DFT results

| compound | space group | system | lab value | functional | result |
|---|---|---|---|---|---|
| Ti8HfVGe6 | I-42m | - | - | r2SCAN | volume per atom 16.0 Å³ per atom |
| CaAuInGa(100) surface | C2/m, no. 12 | 5.2 Å thick film | - | HSE06 | E<sub>vac</sub> − E<sub>F</sub> 3.26 eV |
| Sc<sub>3</sub>Ti<sub>3</sub>FeBi<sub>2</sub> | P-62m, no. 189 | - | - | TPSS | density of states N(E) averaged over approximately E<sub>F</sub> ± 0.4 eV 1.003 states/eV per atom; spin polarization around the Fermi energy 5.54 %; maximum local spin moment 1.363 Bohr magnetons |
| Cu<sub>2</sub>HgSiS<sub>2</sub>Se<sub>2</sub>(110) surface | Fmm2, no. 42 | 8.3 Å thick film | - | PBEsol | electron affinity 5.41 eV |
| Sc<sub>3</sub>Hf<sub>2</sub>ZrN<sub>6</sub> | C2/m, no. 12 | - | - | PBEsol | formation energy per atom -2.05 eV atom⁻¹ |
| Pb3Sn2S5 | Immm | neutral H interstitial, 30-atom cell | - | HSE06 | calculated largest gap near E<sub>F</sub> 0.693 eV; calculated HOMO-LUMO energy gap ΔE<sub>HL</sub> 0.000 eV |
| Sc3In3TiSe8 | R-3m | P substituting for Se (next to 2 Sc and 1 Ti), 12.5% P | - | HSE06 | calculated HOMO-LUMO energy gap ΔE<sub>HL</sub> 0.000 eV |
| Ca2MnO4 | Pbam | (010) surface, 13.9 Å film | - | TASK | maximum local spin moment 3.197 Bohr magnetons |
| GaAlNAs | Pmn2<sub>1</sub>, no. 31 | point defect Sn<sub>Al</sub>, substitution level 1/8 | - | r2SCAN | density of states N(E) averaged over approximately E<sub>F</sub> ± 0.4 eV 0.118 states/eV per atom |
| Ca2Ru2O7 | I41/amd | Zn substituting for Ru, 1 in 8 | - | r2SCAN+rVV10 | density of states N(E) averaged over approximately E<sub>F</sub> ± 0.4 eV 0.678 states/eV per atom |
| rock-salt ZnO | Fm-3m | (110) surface, 4.5 Å film | ZnO (phase not stated): work function = 4.4 eV (powder, before Cs deposition) | r2SCAN | E<sub>vac</sub> − E<sub>F</sub> 4.91 eV |
| Ti<sub>3</sub>Ta<sub>2</sub>Ge<sub>3</sub> | P6<sub>3</sub>/mcm, no. 193 | point defect Ti<sub>Ge</sub><sup>0</sup>, supercell size: 32 atoms | - | HSE06 | density of states N(E) averaged over approximately E<sub>F</sub> ± 0.4 eV 0.472 states/eV per atom |